Calculated properties

V4WC4 in I4/m by GFN1-xTB (tight binding) → wavenumber of the lowest-lying optical phonon at the Brillouin zone centre (negative if imaginary) 140.6 cm^-1
Ca1 Mg1 Te2 in R-3m, #166, -3.6% isotropic strain within the (0001) plane by HSE06 → calculated bandgap energy 2.07 eV
In5 Mg2 Ni4 Sn1 in P-42m, #111 by PET-OMat-S (machine-learned potential) → aggregate shear-wave velocity V_S 2.192 km/s, Debye temperature from elastic constants 269.3 K
AcCuOTe in P4/nmm, -1% biaxial strain in the (001) plane by TM → calculated bandgap energy 1.13 eV
Ca1 O2 in Cmcm, #63, +3% isotropic strain within the (001) plane by HSE06 → calculated min. direct gap 4.849 eV, strain energy 9.713 meV per atom, average in-plane stress (σ_xx + σ_yy)/2 (tensile > 0) 3.607 GPa
Cr1 P2 in P63/mmc, #194 by PBEsol (remark: without LO-TO splitting) → top zone-centre optical mode 601 cm^-1
Al2 Ga2 S3 Te3 in Cm, #8 by rVV10 → V/N 25.2 Å3/atom
MnP-type PtGe, +3% biaxial strain in (001), no Poisson relaxation by PBEsol (remark: without LO-TO splitting) → top zone-centre optical mode 232 cm^-1
Cs1 F6 Hg1 Li1 in P312, #149 by PET-MAD-S 1.6 (machine-learned potential) (remark: without LO-TO splitting) → top zone-centre optical mode 464 cm^-1
In2 Mg1 Se6 Zn2 in P1, #1, +2% isotropic strain within the (100) plane by r2SCAN → strain energy 4.558 meV per atom, average in-plane stress (σ_xx + σ_yy)/2 (tensile > 0) 1.355 GPa
Ag2 Ge1 Mg1 Se4 in I-4, #82 by r2SCAN (remark: without LO-TO splitting) → top zone-centre optical mode 279 cm^-1
ScRhZn4 in F-43m by LDA → reciprocal of the direction-averaged inverse hole effective mass 0.149 m_0
In3 S4 Ta1 in I-43m, #217 by HSE06 (remark: without LO-TO splitting) → top zone-centre optical mode 438 cm^-1
Ge1 S2 in Fdd2, #43 by B3LYP → calculated bandgap energy 3.92 eV; vs experimental value: Ge1 S2 (phase not stated): band gap 3.4 eV
Co1 Fe1 Mo1 Si1 in F-43m, #216 by PET-OMat-S (machine-learned potential) → modulus of rigidity (Hill average) 59.88 GPa, modulus of elasticity (Hill average) 165.5 GPa, elastic stiffness c11 278.2 GPa, elastic stiffness c12 210.5 GPa, elastic stiffness c44 87.75 GPa, ν_VRH 0.382
L21 HfCo2Ga, -3% strain applied along the [111] axis by LDA (VWN) → density of electronic states g(E) within roughly 0.2 eV on either side of the Fermi level 0.667 states/eV per atom, average Fermi velocity 2.820 10⁵ m/s, spin polarisation of the electronic states near the Fermi level 22.21 %, maximum atom-resolved spin moment 0.428 μB